Calculations on Pb-doped polar orthorhombic HfO$_2$ (Pca2₁) with Pb on 3.12% of cation sites and charge-compensating vacancies on 1.56% of O sites (mechanically free, single SQS configuration Hf$_{31}$PbO$_{63}$, uniform polarization flip, spacer layers turn polar and polar layers turn into spacers) with r2SCAN+rVV10 (remark: another path to the same state is lower) yield a V/N$_{cation}$ at the transition state of 35.28 Å³ and a calculated electronic band gap (at the transition state) of 3.8 eV.
Calculations on the reaction O-H* + InMe3 → O-InMe2* + CH4 (first ligand exchange) on Si(100)-2×1 saturated with coadsorbed OH and H (one pair per dimer, all OH on one side of the row) (simulation box cross-sectional area: 1.18 nm2) with r2SCAN+rVV10 (remark: this method missed its lab check on barriers) yield an activation energy from the adsorbed state of 0.64 eV, an energy of the transition state with respect to the infinitely separated reactants of -0.29 eV, a backward activation energy from the adsorbed product complex of 1.68 eV and an effective barrier with desorption included (largest climb from any state to a later one along the reaction path) of 0.64 eV.
Calculations on gaseous InH(OMe) (name: hydrido(methoxo)indium) with binary-encounter-Bethe (BEB) theory on Hartree-Fock orbitals with an ωB97M-V threshold (remark: not checked against measurements) yield a Maxwellian-averaged ionization rate coefficient at an electron temperature of 2 eV of 3.9e-16 m³/s, a Maxwellian-averaged ionization rate coefficient at an electron temperature of 3 eV of 2.5e-15 m³/s, a Maxwellian-averaged ionization rate coefficient at an electron temperature of 5 eV of 1.3e-14 m³/s and a Maxwellian-averaged ionization rate coefficient at an electron temperature of 10 eV of 6.3e-14 m³/s.
Calculations on Al in place of one Pd atom 3.9 Å below the Pd(100) surface with RPBE on rescaled rev-vdW-DF2 geometries (remark: the same calculation in rev-vdW-DF2 missed its lab check on pure metals) yield a formation energy of substitutional Al on the Pd site (referenced to the elemental solids) of -2.77 eV.
Calculations on octafluorocyclobutane adsorbed on Si0.5Ge0.5(100), with OH on each dimer's Si and H on its Ge, on alternate sides of the row (adsorbed as the whole molecule, 0.82 per square nanometre) with ωB97M-V//r2SCAN+rVV10 (remark: not checked against measurements; one random arrangement of the alloy) yield an adsorption energy, defined as E(adsorbate/surface) − E(surface) − E(free adsorbate) of -0.47 eV.
Calculations on the NH$_3$-aided aqueous reaction of water with the GaP model cluster Ga(OH)$_2$(H$_2$O)-PH$_2$ that breaks the Ga–P bond (3 extra explicit H2O, [etchant] = 1 M, hydrolysis pathway) with ωB97M-V/SMD//B3LYP-D4 (remark: this method missed its lab check; the metal has fewer neighbors than in many solids, so may react far more easily than its film; the metal may hold too few waters; ωB97M-V's barriers on metals are below measured ones) yield an electronic part (gas phase) of the Gibbs activation barrier at 25 °C of 115.9 kJ/mol, a ΔΔG‡_solv (continuum model, 25 °C) of -16.9 kJ/mol, a ΔZPE term of the free-energy barrier ΔG‡ at 25 °C of -17.6 kJ/mol, a thermal enthalpy correction to ΔG‡ (excluding ZPE) at 25 °C of 1.0 kJ/mol and a −TΔS‡ at 25 °C of -3.0 kJ/mol.
Calculations on a Ga atom (with a share of the trapped electrons; neighbours O at 1.90, 1.93 and 2.06 Å; nearest metal Zn at 2.67 Å; 3.5 Å from the defect) at an O vacancy holding one H (charge -1; as H on metal; the missing O was bonded to 2 Ga and 1 Zn; nearest metals Ga at 1.6 Å, Zn at 2.0 Å, In at 3.0 Å, Zn at 3.2 Å and Zn at 3.4 Å) in amorphous In-Ga-Zn oxide (In:Ga:Zn = 1:1:2) with r²SCAN (remark: a learned potential made the glass; it may ionize in a larger cell; metals trap two of the electrons, and in HSE06 such forms are almost never as stable as charge +1; includes a lasting rearrangement of the glass) yield a change in s-orbital occupation in the atomic sphere relative to the same atom in the defect-free structure of 0.23.
Calculations on the γ-line for a rigid shift of 1/2[1$\bar{1}$$\bar{1}$] on the (110) plane of tetragonal In (I4/mmm, tetragonal) with LDA on r2SCAN geometries (remark: not checked against measurements) yield a γ$_{us}$ (normal relaxation only) of 128 mJ/m².